Simulation summary

[HSE] Al7BN8 [Cm], Ga on B's site, an ordered alloy (remark: this charge state isn't settled): nearest-neighbor Ga-N distance (charge state 0) = 1.95 Å, Ga dopant offset from the lattice site at q = 0 = 0.05 Å, nearest-neighbor Ga-N distance (charge state -2) = 1.95 Å, Ga dopant offset from the lattice site at q = -2 = 0.05 Å
[r2SCAN+rVV10] hexagonal BN, Ga_B: nearest-neighbor Ga-N distance (charge state +1) = 1.80 Å, Ga dopant offset from the lattice site at q = +1 = 1.13 Å, nearest-neighbor Ga-N distance (charge state 0) = 1.80 Å, Ga dopant offset from the lattice site at q = 0 = 1.06 Å, nearest-neighbor Ga-N distance (charge state -2) = 1.90 Å, Ga dopant offset from the lattice site at q = -2 = 1.04 Å
[HSE] InAl₇N₈ [Cm, No. 8], Ga_In, chemically ordered alloy: nearest-neighbor Ga-N distance (charge state 0) = 1.93 Å, Ga dopant offset from the lattice site at q = 0 = 0.01 Å
[DD-RSH-CAM] ScAl7N8 [Cm], Ga on Sc's site, an ordered alloy (remark: this charge state isn't settled): nearest-neighbor Ga-N distance (charge state +1) = 1.93 Å, Ga dopant offset from the lattice site at q = +1 = 0.06 Å, nearest-neighbor Ga-N distance (charge state 0) = 1.93 Å, Ga dopant offset from the lattice site at q = 0 = 0.05 Å
[DD-RSH-CAM] β-Si₃N₄, Ga_Si: nearest-neighbor Ga-N distance (charge state 0) = 1.85 Å, Ga dopant offset from the lattice site at q = 0 = 0.11 Å, nearest-neighbor Ga-N distance (charge state -1) = 1.88 Å, Ga dopant offset from the lattice site at q = -1 = 0.04 Å